| Crystal | Space group | System | Theory | Remark | Result |
|---|---|---|---|---|---|
| pristine Cu(111) | - | bis(cyclopentadienyl)ruthenium adsorbed on a full inhibitor layer of butylphosphonic acid (bound by BuPO3H2 → PC4H10O3* + ½ H2; 5.4 per nm²), 1.48 nm² cell, gas at 10 Pa | transition-state theory on optB88-vdW//r2SCAN+rVV10 | not checked against measurements; with estimated vibrations | log10(θ) at adsorption-desorption equilibrium for the intact molecule, 250 °C, reactions ignored -7.6 |
| loss of one N atom from adsorbed CH$_3$N to the Al/Rh-terminated RhAl(110) surface, leaving CH$_3$* and N* | - | - | rev-vdW-DF2 | this method missed its lab check | activation barrier relative to the adsorbed reactant 1.95 eV |
| polar orthorhombic Hf$_{0.5}$Zr$_{0.5}$O$_2$ (space group 29) with cation-site B at 12.5% and compensating O vacancies on 3.12% of the O sublattice | - | stress-free, one quasi-random Hf14Zr14B4O62 cell, uniform polarization reversal through the tetragonal structure | HSE06 on r2SCAN+rVV10 geometries | not checked against measurements; the tetragonal structure is no minimum here, so the path may pass by others | activation barrier for ferroelectric switching 102.6 meV per formula unit |
| zinc-blende GaAs | F-43m | N migration by the vacancy mechanism, path: the lowest for long-range travel, on As's site, paired with a vacancy of As, charge +1 | DD-r2SCAN | a rival form or path lies close; the same calculation in r2SCAN missed its lab check | minimum eigenvalue of ΔP$_{ij}$ = P$_{ij}$(saddle) − ⟨P$_{ij}$(ground state)⟩, averaged over orientations, P being the elastic dipole tensor (positive for expansion) -3.5 eV; intermediate principal component of the activation elastic dipole, saddle point minus orientation-averaged ground state (positive if it expands the crystal) 3.2 eV; maximum eigenvalue of the elastic dipole difference P$_{saddle}$ − ⟨P$_{gs}$⟩, with ⟨ ⟩ the average over orientations (positive = expansive) 13.2 eV |
| Si(110) with a single hydrogen atom chemisorbed on each first-layer silicon atom | - | etch step (*Si)(*SiH)2SiCl + H2O(g) → (*Si)(*SiH)SiCl(OH) + *SiH2 (H2O breaking the Si-Si chain bond), 1.25 nm² cell | HSE06-D3(BJ)//r2SCAN+rVV10 with a ωB97M-V cluster correction | r2SCAN+rVV10 missed its lab check on barriers | intrinsic activation barrier (referenced to the adsorbed reactants) 2.71 eV; E(TS) − E(separated reactants) 2.53 eV; energy barrier for the reverse reaction 2.06 eV |
| zinc-blende indium monophosphide | F-43m | chlorine atom occupying a phosphorus lattice site, in its lowest form at each charge | DD-r2SCAN | - | principal value of the isotropic elastic dipole tensor, P, for q = +2 and E$_F$ = E$_{VBM}$ (positive = expansive) 6.7 eV |
| amorphous Ga$_2$O$_3$ | - | O atom (bonded to 3 Ga; 2.72 Å from the defect) at an O vacancy holding one H (charge -1; as H on metal; the missing O was bonded to 3 Ga; nearest metals Ga at 1.1 Å, Ga at 1.6 Å, Ga at 2.5 Å, Ga at 3.1 Å and Ga at 3.4 Å) | LAK on r2SCAN geometries | such values missed their lab check; a learned potential made the glass; metals trap two of the electrons, and in HSE06 such forms are almost never as stable as charge +1 | ¹⁷O quadrupole coupling constant (C_Q) 6.09 MHz |
| a-Si$_3$N$_4$ surface bearing 4.3 NH$_2$ groups and 4.3 NH groups per nm² | - | tricarbonyl(trimethylenemethane)ruthenium adsorbed on a full inhibitor layer of benzoic acid (bound by PhCOOH + NH2* → C7H5O2* + NH3; 4.3 per nm²), 1.16 nm² cell, gas at 10 Pa | transition-state theory on optB88-vdW//r2SCAN+rVV10 | not checked against measurements; one patch of a glass that a learned potential made; the slab has a lower form; with estimated vibrations | log10(θ) at adsorption-desorption equilibrium for the intact molecule, 250 °C, reactions ignored -8.0 |
| the aqueous oxidation of the Ge-Si bond of Ge(SiH3)(OH)2-SiH3 (a cluster model of SiGe) by Cl2 | - | 3 further explicit waters, etchant at 1 mol/L, one-step oxidation | ωB97M-V/SMD//B3LYP-D4 | this method missed its lab check | electronic energy change on forming the reactant complex from the isolated reactants -41.1 kJ mol⁻¹; electronic energy of the transition state relative to the separated reactants (Ge-Cl forms, Si-Cl forms, Ge-Si breaks and Cl-Cl breaks) 22.5 kJ/mol; electronic energy of the post-reactive complex measured from the reactants at infinite separation -436.4 kJ mol⁻¹ |
| ZnInGaO4 | R3m | vacancy on O's site, ordered model, (1 Ga + 3 In)-coordinated O site, neutral, 1e20 defects/cm³ | HSE06 (partly with r2SCAN force constants) + T-matrix and Boltzmann transport | the same calculation in r2SCAN missed its lab check; the real, disordered material conducts heat much less well; a lower structure may have been missed; this charge state may not be the stable one | lattice thermal conductivity perpendicular to the c axis at 300 K 20.1 W m-1 K-1; lattice thermal conductivity along the c axis at 300 K 14.9 W m-1 K-1 |
| wurtzite aluminium nitride | - | pair made of a hydrogen interstitial and a carbon atom occupying a nitrogen lattice site, charge -1, spin 1/2, about Cs symmetry, nucleus: Al with 3 N at 1.90 to 1.91 Å and 1 C at 1.91 Å, 2.31 Å from the atom with the most spin, mean of 2 alike | HSE06 hybrid DFT | this charge is never the stable one; the isotropic part lacks core polarization | aluminum-27 A-tensor principal value closest to zero 19.1 MHz; intermediate-magnitude principal value of the ²⁷Al hyperfine tensor 19.4 MHz; largest-magnitude principal value of the ²⁷Al hyperfine tensor 26.8 MHz |
| amorphous ternary oxide containing indium and gallium in a mole ratio of 1 to 1 | - | In atom (with a share of the trapped electrons; neighbours O at 2.09, 2.18, 2.24 and 2.36 Å; nearest metal In at 2.98 Å; 1.72 Å from the defect) at an O vacancy (charge 0; the missing O was bonded to 3 In; nearest metals In at 1.7 Å, In at 1.9 Å, In at 2.6 Å, Ga at 3.4 Å and Ga at 3.5 Å) | LAK on r2SCAN geometries | such values missed their lab check, which had only other elements; a learned potential made the glass | ¹¹⁵In NQCC (C_Q) 302 MHz; quadrupolar asymmetry parameter η$_Q$ 0.35 |
| LiPd | P-6m2 | - | TASK | not checked against measurements | spin-summed Fermi surface area 24.5 Å⁻²; average Fermi velocity 10.8 ×10⁵ m/s; g(E$_F$), electronic density of states per atom at the Fermi level 0.200 states/(eV atom) |
| dissociative ionization of gaseous W(CO)$_5$(OH$_2$) to W(CO)$_4$(OH$_2$)⁺ + CO + 2e⁻ by electron impact | - | - | PBE0-D3(BJ)//ωB97X-D3(BJ) | not checked against measurements | thermochemical threshold at 0 K 9.26 eV |
| C (carbon) | Fd-3m | slip by 1/2[1-10] on the (111) plane, in the glide set | HSE06 on r2SCAN geometries | not checked against measurements | unstable stacking fault energy γ$_{usf}$ with relaxation only normal to the slip plane 15265 mJ/m² |
| amorphous phase of In-Ga-Zn-O with 10:1:1 cation stoichiometry | - | Zn atom (bonded to 4 O at 1.98 to 2.15 Å), defect-free, quenched sample 1 | r2SCAN meta-GGA | such values missed their lab check; a learned potential made the glass | C_Q (e²qQ/h) of ⁶⁷Zn 24.4 MHz; quadrupolar asymmetry parameter η$_Q$ 0.07 |